DFT (r2SCAN) gives Sc<sub>3</sub>Mg<sub>3</sub>In<sub>2</sub> intermetallic (Pmmm) a mean Bader basin volume (Sc) of 15.6 Å³, a mean Bader basin volume (Mg) of 14.5 Å³ and a mean Bader basin volume (In) of 43.9 Å³.
DFT (r2SCAN) predicts that zirconium nickel boride (ZrNi<sub>2</sub>B<sub>2</sub>) (Cmc2<sub>1</sub>) has a mean Bader basin volume (Zr) of 11.9 Å³, a mean Bader basin volume (Ni) of 11.0 Å³ and a mean Bader basin volume (B) of 9.1 Å³.
DFT (r2SCAN) predicts that calcium platinum germanide (Ca<sub>2</sub>Pt<sub>3</sub>Ge<sub>4</sub>) (Cmce) has a mean Bader basin volume (Ca) of 13.0 Å³, a mean Bader basin volume (Pt) of 22.4 Å³ and a mean Bader basin volume (Ge) of 17.6 Å³.
DFT (r2SCAN) gives MgRhIrSn intermetallic (F-43m) a mean Bader basin volume (Mg) of 5.0 Å³, a mean Bader basin volume (Rh) of 19.2 Å³, a mean Bader basin volume (Ir) of 23.0 Å³ and a mean Bader basin volume (Sn) of 15.3 Å³.
r2SCAN+rVV10 predicts that Pt<sub>2</sub>Te<sub>2</sub>Se (R-3m) has a mean Bader basin volume (Pt) of 19.7 Å³, a mean Bader basin volume (Te) of 25.8 Å³ and a mean Bader basin volume (Se) of 23.0 Å³.
DFT (r2SCAN) predicts that Ba<sub>2</sub>RhIrIn<sub>4</sub> intermetallic (Amm2) has a mean Bader basin volume (Ba) of 27.5 Å³, a mean Bader basin volume (Rh) of 24.5 Å³, a mean Bader basin volume (Ir) of 27.5 Å³ and a mean Bader basin volume (In) of 25.8 Å³.
DFT (r2SCAN) gives KLiSO<sub>4</sub> (P31c) a mean Bader basin volume (K) of 19.7 Å³, a mean Bader basin volume (Li) of 3.0 Å³, a mean Bader basin volume (S) of 3.5 Å³ and a mean Bader basin volume (O) of 17.2 Å³.
r2SCAN+rVV10 gives Hf2AsSe2 (R-3m) a mean Bader basin volume (Hf) of 13.5 Å³, a mean Bader basin volume (As) of 25.0 Å³ and a mean Bader basin volume (Se) of 30.9 Å³.